DFT results

[DD-r2SCAN] Si (silicon), copper in an interstitial position next to germanium on a lattice site, overall spin moment 0 μB when the defect charge is +1, 1 μB when it is 0 (remark: from an extrapolated curve; such barriers missed their lab check, and real ones can be far lower): classical thermal barrier for electron capture from the 1D configuration-coordinate model, starting charge state +1 = 1.24 eV
[HSE06] monoclinic gallium(III) oxide, missing oxygen atom next to a sulfur substitutional on oxygen, on O bonded to 3 Ga at 1.91 Å on average and O bonded to 3 Ga at 1.91 Å on average, magnetization 0 μB per cell at charge +2 and 1 μB per cell at charge +1, not the lowest-energy form at charge +2 (remark: one charge is never the lowest (negative U); one vibration describes it poorly; the host also self-traps holes; such barriers missed their lab check, and real ones can be far lower): ΔEb for hole capture, q = +1 (classical, from potential energy curves along the configuration coordinate) = 0.97 eV
[HSE06] 4H-SiC [P63mc], P on C's site next to P on Si's site, on the hexagonal site of C and the quasi-cubic site of Si, net spin 0 μB at charge +2 and 1 μB at charge +1 (remark: one charge is never the lowest (negative U); the pair isn't bound at some charges; such barriers missed their lab check, and real ones can be far lower): ΔEb for hole capture, q = +1 (classical, from potential energy curves along the configuration coordinate) = 0.98 eV
[DD-r2SCAN] anatase titania, chromium substitutional on titanium, overall spin moment 2 μB when the defect charge is 0, 3 μB when it is -1 (remark: the carrier changes its orbital on the way; such barriers missed their lab check, and real ones can be far lower): classical thermal barrier for electron capture from the 1D configuration-coordinate model, starting charge state 0 = 0.19 eV, Marcus barrier for electron capture in charge state 0 = 0.24 eV
[r2SCAN] baddeleyite (zirconium dioxide), native zirconium interstitial, M_tot = 0 μ_B at q = 0, M_tot = 1 μ_B at q = -1, metastable state at q = 0 (remark: one vibration describes it poorly; from an extrapolated curve; such barriers missed their lab check, and real ones can be far lower): classical thermal barrier for electron capture from the 1D configuration-coordinate model, starting charge state 0 = 0.23 eV, Marcus barrier for electron capture in charge state 0 = 0.18 eV
[DD-r2SCAN] θ-aluminum oxide, missing oxygen atom, O site, CN = 3 (Al), d_avg = 1.83 Å, M = 1 μB (q = +1), 0 μB (q = 0), metastable at q = 0 (remark: one charge is never the lowest (negative U); such barriers missed their lab check, and real ones can be far lower): classical thermal barrier for electron capture from the 1D configuration-coordinate model, starting charge state +1 = 1.13 eV, Marcus barrier for electron capture in charge state +1 = 0.83 eV, ΔEb for hole capture, q = 0 (classical, from potential energy curves along the configuration coordinate) = 1.37 eV, Marcus activation energy for hole capture by the defect in charge state 0 = 1.37 eV
[DD-r2SCAN] HfSiO4 [I41/amd], N on O's site, net spin 1 μB at charge +2 and 0 μB at charge +1, in a metastable form at charge +1 (remark: one charge is never the lowest (negative U); the same atoms are lower as another defect; such barriers missed their lab check, and real ones can be far lower): ΔEb for hole capture, q = +1 (classical, from potential energy curves along the configuration coordinate) = 0.18 eV, Marcus activation energy for hole capture by the defect in charge state +1 = 0.14 eV
[HSE06] bixbyite indium(III) oxide, rhodium substitutional on indium, indium site having 6 oxygen neighbours, mean distance 2.18 Å, excess of spin-up over spin-down worth 2 μB at charge +2 and 1 μB at charge +1 (remark: the carrier changes its orbital on the way; from an extrapolated curve; such barriers missed their lab check, and real ones can be far lower): classical thermal barrier for electron capture from the 1D configuration-coordinate model, starting charge state +2 = 0.45 eV
[r2SCAN] A-lanthana, cobalt substitutional on lanthanum, overall spin moment 2 μB when the defect charge is -2, 1 μB when it is -3 (remark: it has rearranged away from the named sites; a real capture probably passes through an excited state; such barriers missed their lab check, and real ones can be far lower): classical thermal barrier for electron capture from the 1D configuration-coordinate model, starting charge state -2 = 0.19 eV
[r2SCAN] GaN (gallium(III) nitride), missing gallium atom next to a manganese substitutional on gallium, overall spin moment 1 μB when the defect charge is +2, 2 μB when it is +1 (remark: the spin is unsure; may be a broken-symmetry spin state; the carrier changes its orbital on the way; the carrier's state changes on the way, so the curve is extrapolated; from an extrapolated curve; such barriers missed their lab check, and real ones can be far lower): classical thermal barrier for electron capture from the 1D configuration-coordinate model, starting charge state +2 = 2.31 eV
[r2SCAN] monoclinic hafnia, lanthanum substitutional on hafnium next to a carbon substitutional on oxygen, O site, CN = 4 (Hf), d_avg = 2.20 Å, M = 0 μB (q = -1), 1 μB (q = -2), metastable at q = -2 (remark: a lower electronic state was found; such barriers missed their lab check, and real ones can be far lower): classical thermal barrier for electron capture from the 1D configuration-coordinate model, starting charge state -1 = 0.15 eV
[HISS] InGaZnO4 [P2/m], Hf on In's site next to a vacancy of Ga, with its cations ordered, on the In site with 6 O neighbours at a mean 2.19 Å, net spin 3 μB at charge +3 and 2 μB at charge +2 (remark: the same atoms are lower as another defect; the spin is unsure; an unsure charge correction; from an extrapolated curve; such barriers missed their lab check, and real ones can be far lower): classical thermal barrier for electron capture from the 1D configuration-coordinate model, starting charge state +3 = 0.49 eV
[HISS] ZnO (zinc(II) oxide), missing oxygen atom next to a magnesium substitutional on zinc, overall spin moment 0 μB when the defect charge is +2, 1 μB when it is +1 (remark: one charge is never the lowest (negative U); the pair isn't bound at some charges; from an extrapolated curve; such barriers missed their lab check, and real ones can be far lower): classical thermal barrier for electron capture from the 1D configuration-coordinate model, starting charge state +2 = 0.04 eV, Marcus barrier for electron capture in charge state +2 = 0.05 eV, Marcus activation energy for hole capture by the defect in charge state +1 = 0.36 eV
[DD-r2SCAN] tetragonal SrTiO3 [I4/mcm], Hg on Ti's site, net spin 1 μB at charge -1 and 0 μB at charge -2 (remark: one charge is never the lowest (negative U); the carrier changes its orbital on the way; depends on the cell's size; may include a distortion of the host itself; such barriers missed their lab check, and real ones can be far lower): classical thermal barrier for electron capture from the 1D configuration-coordinate model, starting charge state -1 = 0.52 eV, Marcus barrier for electron capture in charge state -1 = 0.54 eV, Marcus activation energy for hole capture by the defect in charge state -2 = 0.01 eV
[HSE06] HfZrO4 [Pc], Au on Hf's site, net spin 0 μB at charge -1 and 1 μB at charge -2 (remark: from an extrapolated curve; such barriers missed their lab check, and real ones can be far lower): classical thermal barrier for electron capture from the 1D configuration-coordinate model, starting charge state -1 = 0.34 eV
[DD-r2SCAN] α-quartz SiO2 [P3221], vacancy of O next to a vacancy of O, net spin 0 μB at charge 0 and 1 μB at charge -1, in a metastable form at charge 0 (remark: such barriers missed their lab check, and real ones can be far lower): classical thermal barrier for electron capture from the 1D configuration-coordinate model, starting charge state 0 = 0.04 eV, Marcus barrier for electron capture in charge state 0 = 0.04 eV